{"formula": "IrCoSi2", "sg": "P21", "xc": "GGA-PBEsol", "remark": "without LO-TO splitting", "maximum zone-center phonon frequency (no LO-TO splitting) [cm^-1]": 423}
{"formula": "rhombohedral Co2 La1 Si1", "sg": "R-3m", "xc": "MACE-MPA-0 (machine-learned potential)", "remark": "without LO-TO splitting", "maximum zone-center phonon frequency (no LO-TO splitting) [cm^-1]": 377}
{"formula": "rhombohedral Co1 H6 Lu1", "sg": "R-3m", "xc": "LDA", "remark": "without LO-TO splitting", "maximum zone-center phonon frequency (no LO-TO splitting) [cm^-1]": 2038}
{"formula": "cubic potassium hydride", "sg": "Pm-3m", "case": "on the lattice of RbH", "xc": "r²SCAN", "remark": "without LO-TO splitting", "maximum zone-center phonon frequency (no LO-TO splitting) [cm^-1]": 253}
{"formula": "Bi2STeBr2", "sg": "P3m1", "xc": "optPBE-vdW", "remark": "without LO-TO splitting", "maximum zone-center phonon frequency (no LO-TO splitting) [cm^-1]": 229}
{"formula": "tetragonal platinum monosulfide", "sg": "P4_2/m", "case": "-1.5% biaxial strain in the (001) plane", "xc": "HSE", "remark": "without LO-TO splitting", "maximum zone-center phonon frequency (no LO-TO splitting) [cm^-1]": 454}
{"formula": "trigonal Al3 N6 Sc2 Y1", "sg": "P3m1", "xc": "r²SCAN", "remark": "without LO-TO splitting", "maximum zone-center phonon frequency (no LO-TO splitting) [cm^-1]": 745}
{"formula": "tetragonal Nb1 Ni2", "sg": "I4/mmm", "xc": "MACE-MPA-0 (machine-learned potential)", "remark": "without LO-TO splitting", "maximum zone-center phonon frequency (no LO-TO splitting) [cm^-1]": 231}
{"formula": "tetragonal As1 Ca2 K2 P1", "sg": "P-4m2", "xc": "r²SCAN", "remark": "without LO-TO splitting", "maximum zone-center phonon frequency (no LO-TO splitting) [cm^-1]": 213}
{"formula": "chalcopyrite CuTlSe2", "xc": "PET-OMat-S (machine-learned potential)", "remark": "without LO-TO splitting", "maximum zone-center phonon frequency (no LO-TO splitting) [cm^-1]": 185}
{"formula": "Mo4SiCN2", "sg": "Pmm2", "xc": "PET-OMat-S (machine-learned potential)", "remark": "without LO-TO splitting", "maximum zone-center phonon frequency (no LO-TO splitting) [cm^-1]": 547}
{"formula": "Ti2WAl3", "sg": "Cmmm", "xc": "PET-MAD-S 1.6 (machine-learned potential)", "remark": "without LO-TO splitting", "maximum zone-center phonon frequency (no LO-TO splitting) [cm^-1]": 339}
{"formula": "orthorhombic O6 Pb1 Sn2 Sr1", "sg": "Imm2", "xc": "MACE-MPA-0 (machine-learned potential)", "remark": "without LO-TO splitting", "maximum zone-center phonon frequency (no LO-TO splitting) [cm^-1]": 654}
{"formula": "monoclinic Cl1 F3 H2 Na2", "sg": "Pm", "case": "+3% biaxial strain in the (001) plane", "xc": "r²SCAN", "remark": "without LO-TO splitting", "maximum zone-center phonon frequency (no LO-TO splitting) [cm^-1]": 2222}
{"formula": "cubic Ba2 O6 Sn1 Ta1", "sg": "Fm-3m", "xc": "MACE-MPA-0 (machine-learned potential)", "remark": "without LO-TO splitting", "maximum zone-center phonon frequency (no LO-TO splitting) [cm^-1]": 614}
{"formula": "orthorhombic Hg2 In1 Rb1 Se4", "sg": "I222", "xc": "GGA-PBEsol", "remark": "without LO-TO splitting", "maximum zone-center phonon frequency (no LO-TO splitting) [cm^-1]": 238}
{"formula": "trigonal platinum ditelluride", "sg": "P-3m1", "case": "+0.5% uniaxial strain along [11-20]", "xc": "HSE", "remark": "without LO-TO splitting", "maximum zone-center phonon frequency (no LO-TO splitting) [cm^-1]": 176}
{"formula": "tetragonal Ba1 Cu3 In1", "sg": "I4mm", "xc": "r²SCAN", "remark": "without LO-TO splitting", "maximum zone-center phonon frequency (no LO-TO splitting) [cm^-1]": 170}
{"formula": "cubic Al1 Cu1 Mo1 Ni1", "sg": "F-43m", "xc": "GGA-PBEsol", "remark": "without LO-TO splitting", "maximum zone-center phonon frequency (no LO-TO splitting) [cm^-1]": 290}
{"formula": "1T-SiTe2", "sg": "P-3m1", "case": "+2% uniaxial strain along [11-20]", "xc": "r²SCAN+D3(BJ)", "remark": "without LO-TO splitting", "maximum zone-center phonon frequency (no LO-TO splitting) [cm^-1]": 328}
{"formula": "hexagonal Cu2 V1", "sg": "P6/mmm", "xc": "SevenNet-0 (machine-learned potential)", "remark": "without LO-TO splitting", "maximum zone-center phonon frequency (no LO-TO splitting) [cm^-1]": 264}
{"formula": "LaAg2GeSi", "sg": "I4mm", "xc": "r²SCAN", "remark": "without LO-TO splitting", "maximum zone-center phonon frequency (no LO-TO splitting) [cm^-1]": 348}
{"formula": "rhombohedral Al2 Ga1 In1 N4", "sg": "R-3m", "case": "-2% uniaxial strain along [0001]", "xc": "r²SCAN", "remark": "without LO-TO splitting", "maximum zone-center phonon frequency (no LO-TO splitting) [cm^-1]": 761}
{"formula": "AgC4N3", "sg": "Ima2", "xc": "HSE06+D3", "remark": "without LO-TO splitting", "maximum zone-center phonon frequency (no LO-TO splitting) [cm^-1]": 2390}
{"formula": "monoclinic Ba1 Rb2 Sn2 Te4", "sg": "C2/m", "case": "on the lattice of Cs2BaSn2Te4", "xc": "r²SCAN", "remark": "without LO-TO splitting", "maximum zone-center phonon frequency (no LO-TO splitting) [cm^-1]": 157}
{"formula": "cubic trimanganese silicide", "sg": "Pm-3m", "xc": "GGA-PBEsol", "remark": "without LO-TO splitting", "maximum zone-center phonon frequency (no LO-TO splitting) [cm^-1]": 376}
{"formula": "MgLa2Y", "sg": "I-4m2", "xc": "HSE", "remark": "without LO-TO splitting", "maximum zone-center phonon frequency (no LO-TO splitting) [cm^-1]": 181}
{"formula": "pyrochlore Lu2V2O7", "case": "at 12 GPa", "xc": "MACE-MPA-0 (machine-learned potential)", "remark": "without LO-TO splitting", "maximum zone-center phonon frequency (no LO-TO splitting) [cm^-1]": 708}
{"formula": "Mg3Zn3GeO8", "sg": "C2/m", "xc": "GGA-PBEsol", "remark": "without LO-TO splitting", "maximum zone-center phonon frequency (no LO-TO splitting) [cm^-1]": 592}
{"formula": "trigonal Bi2 Ca1 Mg2", "sg": "P-3m1", "case": "-1.5% biaxial strain in the (0001) plane", "xc": "GGA-PBEsol", "remark": "without LO-TO splitting", "maximum zone-center phonon frequency (no LO-TO splitting) [cm^-1]": 237}
{"formula": "orthorhombic Bi1 Cu1 K2", "sg": "Cmcm", "xc": "GGA-PBEsol", "remark": "without LO-TO splitting", "maximum zone-center phonon frequency (no LO-TO splitting) [cm^-1]": 220}
{"formula": "hexagonal As1 F1 Te1", "sg": "P6_3mc", "xc": "GGA-PBEsol", "remark": "without LO-TO splitting", "maximum zone-center phonon frequency (no LO-TO splitting) [cm^-1]": 295}